When SiBaOx glass (Si:Ba = 73:27) is calculated with r2SCAN with HSE06's shift (remark: a learned potential made the glass), the theoretical Tauc bandgap Eg is 6.29 eV and the n(633 nm) is 1.588. When amorphous Zr42Ti35Ta23 oxide is calculated with r2SCAN with HSE06's shift (remark: a learned potential made the glass), the theoretical Tauc bandgap Eg is 4.25 eV and the n(633 nm) is 2.232. We ran r2SCAN with HSE06's shift on amorphous La50Ta50 oxide (remark: a learned potential made the glass) and found that its theoretical Tauc bandgap Eg is 5.09 eV and its n(633 nm) is 2.068. We ran r2SCAN with HSE06's shift on amorphous Si50Ge20Te30 (remark: a learned potential made the glass; this method failed a lab check: Tauc gap, between like materials) and found that its theoretical Tauc bandgap Eg is 0.805 eV. We ran r2SCAN with HSE06's shift on amorphous Ti56La19Ga15Bi10 oxide (remark: a learned potential made the glass) and found that its theoretical Tauc bandgap Eg is 3.99 eV and its n(633 nm) is 2.272. When Hf-Si-O-N glass (cation ratio Hf:Si = 87:13, N/(N+O) = 0.31) is calculated with r2SCAN with HSE06's shift (remark: a learned potential made the glass), the theoretical Tauc bandgap Eg is 3.76 eV and the n(633 nm) is 2.278. When GaGeTe glass (atomic ratio Ga:Ge:Te = 30:20:50) is calculated with r2SCAN with HSE06's shift (remark: a learned potential made the glass; this method failed a lab check: Tauc gap, between like materials), the theoretical Tauc bandgap Eg is 0.706 eV. When In–As–Se glass (15 at.% In, 37 at.% As and 48 at.% Se) is calculated with r2SCAN with HSE06's shift (remark: a learned potential made the glass; this method failed a lab check: Tauc gap, between like materials), the theoretical Tauc bandgap Eg is 1.24 eV. We ran r2SCAN with HSE06's shift on amorphous Ti72Si28 oxide (remark: a learned potential made the glass) and found that its theoretical Tauc bandgap Eg is 4.26 eV and its n(633 nm) is 2.082. We ran r2SCAN with HSE06's shift on Ga–Ge–Te–Se glass (17 at.% Ga, 45 at.% Ge, 12 at.% Te and 26 at.% Se) (remark: a learned potential made the glass; this method failed a lab check: Tauc gap, between like materials) and found that its theoretical Tauc bandgap Eg is 0.647 eV. When Al-Mg-Zr-Si-O-N glass (cation ratio Al:Mg:Zr:Si = 50:25:16:9, N/(N+O) = 0.15) is calculated with r2SCAN with HSE06's shift (remark: a learned potential made the glass), the theoretical Tauc bandgap Eg is 4.33 eV and the n(633 nm) is 1.842. We ran r2SCAN with HSE06's shift on amorphous As35Ge23Ag5Se37 (remark: a learned potential made the glass; this method failed a lab check: Tauc gap, between like materials) and found that its theoretical Tauc bandgap Eg is 0.790 eV. We ran r2SCAN with HSE06's shift on amorphous Sn76Zr24 oxide (remark: a learned potential made the glass) and found that its theoretical Tauc bandgap Eg is 2.93 eV and its n(633 nm) is 2.091. We ran r2SCAN with HSE06's shift on AlSiHfOx glass (Al:Si:Hf = 71:22:7) (remark: a learned potential made the glass) and found that its theoretical Tauc bandgap Eg is 6.11 eV and its n(633 nm) is 1.668. We ran r2SCAN with HSE06's shift on BiNbTiAlOx glass (Bi:Nb:Ti:Al = 57:25:13:5) (remark: a learned potential made the glass) and found that its theoretical Tauc bandgap Eg is 3.57 eV and its n(633 nm) is 2.360. When Al-Zr-Hf-O-N glass (cation ratio Al:Zr:Hf = 57:22:21, N/(N+O) = 0.29) is calculated with r2SCAN with HSE06's shift (remark: a learned potential made the glass), the theoretical Tauc bandgap Eg is 3.91 eV and the n(633 nm) is 2.105. We ran r2SCAN with HSE06's shift on Si-Al-Zr-O-N glass (cation ratio Si:Al:Zr = 48:37:15, N/(N+O) = 0.09) (remark: a learned potential made the glass) and found that its theoretical Tauc bandgap Eg is 4.95 eV and its n(633 nm) is 1.703. When amorphous Al56Si44 oxynitride with 14% N is calculated with r2SCAN with HSE06's shift (remark: a learned potential made the glass), the theoretical Tauc bandgap Eg is 5.71 eV and the n(633 nm) is 1.647. We ran r2SCAN with HSE06's shift on TaBaLaGeOx glass (Ta:Ba:La:Ge = 52:19:17:12) (remark: a learned potential made the glass) and found that its theoretical Tauc bandgap Eg is 5.03 eV and its n(633 nm) is 1.985. When amorphous Al38Ge35Hf27 oxide is calculated with r2SCAN with HSE06's shift (remark: a learned potential made the glass), the theoretical Tauc bandgap Eg is 4.96 eV and the n(633 nm) is 1.818. When Si-Sr-Mg-O-N glass (cation ratio Si:Sr:Mg = 79:16:5, N/(N+O) = 0.54) is calculated with r2SCAN with HSE06's shift (remark: a learned potential made the glass), the theoretical Tauc bandgap Eg is 4.87 eV and the n(633 nm) is 1.805. When amorphous Hf71Al29 oxide is calculated with r2SCAN with HSE06's shift (remark: a learned potential made the glass), the theoretical Tauc bandgap Eg is 5.51 eV and the n(633 nm) is 2.004. When SnInMgOx glass (Sn:In:Mg = 58:24:18) is calculated with r2SCAN with HSE06's shift (remark: a learned potential made the glass), the theoretical Tauc bandgap Eg is 2.38 eV and the n(633 nm) is 2.057. When amorphous Zr53Ta27Hf14Sr6 oxide is calculated with r2SCAN with HSE06's shift (remark: a learned potential made the glass), the theoretical Tauc bandgap Eg is 4.90 eV and the n(633 nm) is 2.142.